Computed values

We ran GGA-PBEsol on the (001) lead dioxide surface (space group Pnma) (8.5 Å thick) (remark: doubtful: the cells may differ in a second way, such as a distortion that only some of them made, so their differences needn't come from the stated change) and found that its VBM depth below vacuum is 8.0 eV.

We ran r2SCAN meta-GGA on the (101) Cs₂PoCl₂Br₄ surface (space group I4/mmm) (18.8 Å thick) and found that its VBM depth below vacuum is 6.6 eV.

We ran GGA-PBEsol on the (100) surface of HgZnSe2 (space group Pna21) (3.6 Å film) and found that its VBM depth below vacuum is 5.5 eV.

When the (010) Ti₂Te₃ surface (space group C2/m) (7.5 Å thick) is calculated with GGA-PBEsol, the VBM depth below vacuum is 4.4 eV.

When a sheet of Pb2CdI6 (space group P-31m) (1 layer) is calculated with HSE12, the VBM depth below vacuum is 7.0 eV.

We ran GGA-PBEsol on the (001) cadmium orthosilicate surface (space group Fddd) (5.9 Å thick) and found that its VBM depth below vacuum is 6.8 eV.

When the (010) Mg₂Cd₂STe₃ surface (space group Cm) (6.7 Å thick) is calculated with TASK, the VBM depth below vacuum is 5.8 eV.

We ran HISS+SOC on the (010) InGa₃AlSb₅ surface (space group Cm) (6.6 Å thick) and found that its VBM depth below vacuum is 5.2 eV.